Calculated properties

* InGa4PSb4 (space group R3m), (11-20) surface, 6.4 Å film: DFT-HSE06 EA 4.43 eV
* rhombohedral InAl₄P₄As (space group R3m), (112̄0) facet, 7.9 Å thin film: PBEsol+D3(BJ) EA 4.17 eV
* double perovskite MgLa₂PtO₆, (010) facet, 11.3 Å thin film: DFT (LDA) EA 4.90 eV
* monoclinic ordered WSe₀.₅Te₁.₅ (space group Cm), two-dimensional (2D) nanosheet, 2-layer stack: DFT-HSE06 (remark: doubtful) EA 3.36 eV
* trigonal KAsSeO₆ (space group P312), (112̄0) facet, 4.8 Å thin film: DFT-r2SCAN EA 3.68 eV
* GeBi2S4 (space group R-3m), sheet, 1 layer: rVV10 EA 5.33 eV
* BiSb3Se6 (space group P21/m), (010) surface, 8.0 Å film: DFT-HSE06 EA 4.00 eV
* SnHgSe2 (space group R3m), sheet, 2 layers: DFT (LDA) (remark: doubtful) EA 4.58 eV
* tetragonal ZnO (space group I4cm), (110) facet, 9.0 Å thin film: r2SCAN+rVV10 EA 4.41 eV [lab value: ZnO (P63mc): electron affinity = 4.35 eV (approximate)]
* LiTl2TiCl6, (10-10) film, about 12 Å thick (on the ordered crystal's own axes): DFT-r2SCAN EA 3.96 eV
* tetragonal CsAuH₃ (space group I4/mmm), (100) facet, 9.3 Å thin film: DFT-HSE06 EA 1.79 eV
* monoclinic Tl₂Cu₂HfSe₄ (space group C2/m), (010) facet, 3.8 Å thin film: DFT-PBEsol EA 4.04 eV